- Sn₄GeTe₅ in #79: PET-OMAD-S (machine-learned potential) second-order elastic constant C44 7.10 GPa, isotropic Poisson ratio (VRH) 0.273, longitudinal sound velocity vl (polycrystalline) 3.141 km/s, transverse elastic wave velocity in the polycrystal 1.755 km/s, elastic Debye temperature θD 187.2 K [experiment: Sn0.8Ge0.2Te (alloy, NaCl type, Fm-3m): Debye temperature 130 K (powder, effective value for Sn atoms, cubic phase, p-type, Mössbauer recoilless fraction)]
- Ga₂Fe₆B in #189: DFT (PBEsol) second-order elastic constant C44 111.0 GPa, isotropic Poisson ratio (VRH) 0.288, longitudinal sound velocity vl (polycrystalline) 5.756 km/s, transverse elastic wave velocity in the polycrystal 3.142 km/s, elastic Debye temperature θD 469.3 K
- PtCoW₂ in #139: EAM (force field) second-order elastic constant C44 78.61 GPa, isotropic Poisson ratio (VRH) 0.423
- Au₂IrMg₃ in #123: PET-OMat-S (machine-learned potential) second-order elastic constant C44 58.14 GPa, isotropic Poisson ratio (VRH) 0.302, longitudinal sound velocity vl (polycrystalline) 3.753 km/s, transverse elastic wave velocity in the polycrystal 1.998 km/s, elastic Debye temperature θD 258.5 K
- YLi₂O₆I in #148: SevenNet-l3i5 (machine-learned potential) second-order elastic constant C44 66.94 GPa, isotropic Poisson ratio (VRH) 0.267, longitudinal sound velocity vl (polycrystalline) 6.510 km/s, transverse elastic wave velocity in the polycrystal 3.671 km/s, elastic Debye temperature θD 530.5 K
- ZrY₂N₃ in #164: PET-OMat-S (machine-learned potential) second-order elastic constant C44 136.5 GPa, isotropic Poisson ratio (VRH) 0.205, longitudinal sound velocity vl (polycrystalline) 7.535 km/s, transverse elastic wave velocity in the polycrystal 4.588 km/s, elastic Debye temperature θD 631.0 K
- Pt4Cu in R-3m: PET-OMat-S (machine-learned potential) second-order elastic constant C44 38.22 GPa, isotropic Poisson ratio (VRH) 0.380, longitudinal sound velocity vl (polycrystalline) 3.958 km/s, transverse elastic wave velocity in the polycrystal 1.744 km/s, elastic Debye temperature θD 237.9 K
- AlSeCl in #156: PET-MAD-S 1.6+D3(BJ) (machine-learned potential) second-order elastic constant C44 6.47 GPa, isotropic Poisson ratio (VRH) 0.266